## IrCaB (110) surface (space group C2/m, #12), 10.9 Å film
hybrid DFT (HSE06) results
WF: 3.64 eV

## TaCu3Zn2 (space group P4/mmm), neutral Zn-on-Cu antisite (13-fold site), 24-atom cell, from the pure elements
DFT-PBEsol results
remark: doubtful
defect formation energy: 0.00 eV

## Cs2TlCl5 (space group I4mm), (100) surface, 15.4 Å film
DFT (r2SCAN) results
EA: 4.83 eV

## Al4Cr3MnB4 (space group Cm, #8)
DFT-PBEsol results
atomic volume: 11.2 Å3/atom

## RhY2Si2 (space group P4/mbm, #127)
DFT (r2SCAN) results
formation enthalpy: -0.99 eV/atom

## ReCr5 (space group P-1)
hybrid DFT (HSE06) results
atomic volume: 11.8 Å3/atom

## CaCo4In6 (space group I-42m), (001) surface, 9.5 Å film
DFT (r2SCAN) results
surface formation energy: 1.23 J/m^2

## CuScCaSe3 (space group Cmcm, #63), lead-on-copper substitution, 1 in 6
hybrid DFT (HSE06) results
remark: doubtful: it includes the strain energy of another functional's geometry
ΔE_sub: 3.98 eV

## B19 RhMo (001) surface, 14.3 Å film
hybrid DFT (HSE06) results
N(E) within ~0.2 eV of E_F: 0.674 states/eV per atom

## CaY2Zn2 (space group P4/mbm), (101) surface, 11.8 Å film
HISS results
calculated energy band gap: 0.00 eV

## PdMnNb2 (space group P4/mmm, #123)
hybrid DFT (HSE06) results
N(E) within ~0.4 eV of E_F: 0.440 states/eV per atom

## hexagonal diamond Si (space group P63/mmc, #194), tellurium substitutional, 1 in 72
hybrid DFT (HSE06) results
remark: doubtful: it includes the strain energy of another functional's geometry
ΔE_sub: 2.08 eV